DFT results

r2SCAN+rVV10 predicts that MnTe(10-10) grown on GdInO3(10-10) has an ideal work of separation (W_sep) of 0.33 J m-2, a shortest interatomic distance across the interface of 3.04 angstrom and an interfacial dipole energy of -0.21 eV.
r2SCAN+rVV10 predicts that Nb4AlC3(0001) grown on CuGaTe2(103) (remark: this method failed a lab check: work of separation) has an ideal work of separation (W_sep) of 2.56 J m-2.
r2SCAN+rVV10 predicts that Ir(111) grown on Pt3Te4(0001) has an ideal work of separation (W_sep) of 1.95 J m-2, a shortest interatomic distance across the interface of 2.58 angstrom and a work function of Ir minus that of Pt3Te4 of 0.88 eV.
r2SCAN+rVV10 predicts that I41/a CaMoO4(001) on P21/c La2Si2O7(011) has an ideal work of separation (W_sep) of 0.81 J m-2, a shortest interatomic distance across the interface of 2.20 angstrom and an interfacial dipole energy of 2.34 eV.
r2SCAN+rVV10 gives TaNi3(001) grown on SnSe(010) [Cmcm] (remark: this method failed a lab check: work of separation) an ideal work of separation (W_sep) of 1.77 J m-2.
r2SCAN+rVV10 gives Mo(110) grown on cubic ZrO2(111) (remark: this method failed a lab check: work of separation) an ideal work of separation (W_sep) of 1.76 J m-2.
r2SCAN+rVV10 gives PtSb(10-10) grown on YPd3(100) an ideal work of separation (W_sep) of 2.41 J m-2, a shortest interatomic distance across the interface of 2.47 angstrom and a work function of PtSb minus that of YPd3 of -0.22 eV.
r2SCAN+rVV10 predicts that Zn(0001) grown on ScNiBi(110) (remark: this method failed a lab check: work of separation) has an ideal work of separation (W_sep) of 1.41 J m-2.
r2SCAN+rVV10 predicts that P63/mmc Ru(0001) on P63/m Si3N4(10-10) (remark: this method failed a lab check: work of separation) has an ideal work of separation (W_sep) of 2.77 J m-2.
r2SCAN+rVV10 gives SrIn2P2(10-10) grown on cubic GeTe(110) an ideal work of separation (W_sep) of 0.44 J m-2, a shortest interatomic distance across the interface of 2.82 angstrom and an interfacial dipole energy of -0.71 eV.
r2SCAN+rVV10 predicts that ZrC(100) grown on SrBiO3(010) (remark: this method failed a lab check: work of separation) has an ideal work of separation (W_sep) of 2.16 J m-2.
r2SCAN+rVV10 gives RbNdS2(0001) grown on InN(0001)A an ideal work of separation (W_sep) of 0.41 J m-2, a shortest interatomic distance across the interface of 2.79 angstrom and an interfacial dipole energy of -2.41 eV.
r2SCAN+rVV10 predicts that P3121 Te(10-10) on P42/mmc PtS(100) has an ideal work of separation (W_sep) of 1.07 J m-2, a shortest interatomic distance across the interface of 2.60 angstrom and an interfacial dipole energy of -0.62 eV.
r2SCAN+rVV10 predicts that TaAs(101) grown on Y2S3(10-1) (remark: this method failed a lab check: work of separation) has an ideal work of separation (W_sep) of 0.89 J m-2.
r2SCAN+rVV10 gives Im-3m Ra(110) on F-43m InAs(110) (remark: this method failed a lab check: work of separation) an ideal work of separation (W_sep) of 1.21 J m-2.
r2SCAN+rVV10 predicts that CaZrO3(100) grown on InGaSb2(100) [zincblende (110)] has an ideal work of separation (W_sep) of 0.50 J m-2, a shortest interatomic distance across the interface of 1.93 angstrom and an interfacial dipole energy of -0.87 eV.
r2SCAN+rVV10 predicts that VTc(110) grown on PdCu3(110) has an ideal work of separation (W_sep) of 3.88 J m-2, a shortest interatomic distance across the interface of 2.43 angstrom and a work function of VTc minus that of PdCu3 of 0.40 eV.
r2SCAN+rVV10 predicts that K2HgO2(001) grown on SrCaSi(001) has an ideal work of separation (W_sep) of 0.48 J m-2, a shortest interatomic distance across the interface of 2.45 angstrom and an interfacial dipole energy of -1.75 eV.
r2SCAN+rVV10 gives Y2BiO2(101) grown on BaSi2O5(100) (remark: this method failed a lab check: work of separation) an ideal work of separation (W_sep) of 0.72 J m-2.
r2SCAN+rVV10 gives FeSi2(010) grown on BaCu4S3(010) an ideal work of separation (W_sep) of 1.46 J m-2, a shortest interatomic distance across the interface of 2.35 angstrom and an interfacial dipole energy of 2.04 eV.
r2SCAN+rVV10 gives ZrS2(0001) grown on TbVO4(100) an ideal work of separation (W_sep) of 0.34 J m-2, a shortest interatomic distance across the interface of 2.90 angstrom and an interfacial dipole energy of -0.19 eV.
r2SCAN+rVV10 gives RuAl2(101) grown on BaCu4S3(010) an ideal work of separation (W_sep) of 1.20 J m-2, a shortest interatomic distance across the interface of 2.41 angstrom and an interfacial dipole energy of 1.85 eV.
r2SCAN+rVV10 predicts that Hf3Ge2(111) grown on As2Te3(100) (remark: this method failed a lab check: work of separation) has an ideal work of separation (W_sep) of 2.25 J m-2.
r2SCAN+rVV10 predicts that P42/mnm V8N(100) on Fm-3m Co2MnSn(110) has an ideal work of separation (W_sep) of 5.15 J m-2 and a shortest interatomic distance across the interface of 2.48 angstrom.